Calculated properties

We ran PBEsol at r2SCAN's lattice on a C-on-Si antisite adjacent to a S substitutional on C in 4H-carborundum (4H host, defect with charge 0 and Cs point-group symmetry) and found that its mean C–C distance (defect C to 3 neighbours) is 1.591 Å.